Simulation summary

Q: What does PBE give for aluminum indium gallium antimonide (AlInGa2Sb4) (P-4m2) ((100) plane strained biaxially by -1%)?
A: The E_strain is 1.745 meV per atom and the average of the two in-plane principal stresses (tension taken as positive) is -0.894 GPa.

Task: estimate the PET-MAD-S 1.6 (machine-learned potential) result for bismuth telluride (BiTe) (R-3m) ((0001) plane strained biaxially by +0.75%) (remark: doubtful: it relaxed to a cell whose proportions differ from the given one's by over 8%).
Answer: E_strain 0.362 meV per atom and average of the two in-plane principal stresses (tension taken as positive) 0.230 GPa

Q: What does LDA give for zinc-blende InN ((001) plane strained biaxially by -1%)?
A: The E_strain is 1.452 meV per atom and the average of the two in-plane principal stresses (tension taken as positive) is -1.422 GPa.

Task: estimate the PET-OMat-S (machine-learned potential) result for WMoGe2Si2 (Cm) (+1% biaxial strain in the (001) plane).
Answer: E_strain 3.923 meV per atom and average of the two in-plane principal stresses (tension taken as positive) 4.257 GPa

Q: What does GFN1-xTB (tight binding) give for In2GaAl2P5 (Cm) (-2% biaxial strain in the (010) plane)?
A: The E_strain is 7.657 meV per atom and the average of the two in-plane principal stresses (tension taken as positive) is -2.647 GPa.

Q: What does GFN1-xTB (tight binding) give for V6CN5 (P2/m) ((001) plane strained biaxially by -1%)?
A: The E_strain is 0.730 meV per atom and the average of the two in-plane principal stresses (tension taken as positive) is -2.611 GPa.

Task: estimate the CHGNet 0.3.0 (machine-learned potential) result for TiHfGe2Si2 (F222) (ε_biax = +1.6% in the (010) plane, all other strains zero).
Answer: E_strain 6.599 meV per atom and average of the two in-plane principal stresses (tension taken as positive) 3.513 GPa

Task: estimate the LDA result for InCuAsCl (I2_12_12_1) ((100) plane strained biaxially by -1%).
Answer: E_strain 0.700 meV per atom and average of the two in-plane principal stresses (tension taken as positive) -0.483 GPa

Task: estimate the LDA result for In3Se2S (Cm) ((100) plane strained biaxially by +2%).
Answer: E_strain 3.944 meV per atom and average of the two in-plane principal stresses (tension taken as positive) 1.093 GPa

Q: What does MACE-MPA-0 (machine-learned potential) give for Mg2CdZnO4 (P4/mmm) (-2% biaxial strain in the (110) plane)?
A: The E_strain is 7.569 meV per atom and the average of the two in-plane principal stresses (tension taken as positive) is -5.626 GPa.

Q: What does PBEsol give for the Ti-Mo-Co compound Ti3Mo3Co7 (R3m) ((11-20) plane strained biaxially by +1.5%) (remark: doubtful)?
A: The E_strain is 7.387 meV per atom.

Q: What does r2SCAN give for a two-dimensional crystal of hafnium titanium sulfide (Hf3TiS8) (-1% equibiaxial in-plane strain)?
A: The E_strain is 2.466 meV per atom and the mean in-plane stress (σxx + σyy)/2 (negative in compression) is -1.081 N/m.